Calculated properties

optB88-vdW gives CsRbBr2I4 in R-3m a mean electron mass of 0.77 m_e.
rev-vdW-DF2 gives monoclinic In2Ga4TeS3Se2 in Cm a mean electron mass of 0.21 m_e.
DFT (r2SCAN) predicts that trigonal GaAl3B2N6 in P3m1 (10 GPa) (remark: doubtful) has a mean electron mass of 0.68 m_e.
hybrid DFT (HSE06) predicts that trigonal CaMg5As4 in P-3m1 has a mean electron mass of 0.33 m_e.
optB88-vdW predicts that tetragonal C2HgN2 in I-42d (applied [110]–[001] shear of +3%) has a mean electron mass of 1.37 m_e.
DFT (LDA) predicts that monoclinic C7H8N4Te in P2_1 (remark: doubtful) has a mean electron mass of 4.77 m_e.
hybrid DFT (HSE06) gives tetragonal Li4RhO4 in I4/m (remark: doubtful) a mean electron mass of 3.59 m_e.
rev-vdW-DF2 predicts that orthorhombic Sn2SeTe in Pmn2_1 (uniaxially strained by +0.8% along [100]) has a mean electron mass of 0.19 m_e.
HSE06+D3 gives C14H4S12 in P21 (remark: doubtful) a mean electron mass of 2.97 m_e.
DFT (r2SCAN) predicts that orthorhombic Cd3Hg2S4Te in Imm2 (remark: doubtful: the gap is so narrow that the bands may be inverted) has a mean electron mass of 0.06 m_e.
BEEF-vdW predicts that RbCaCl3 in P4/mbm (on the lattice of RbSrCl3) has a mean electron mass of 0.45 m_e.
MS2 gives Mo3WTe8 in Imm2 (+0.75% biaxial strain in the (010) plane) (remark: doubtful) a mean electron mass of 0.78 m_e.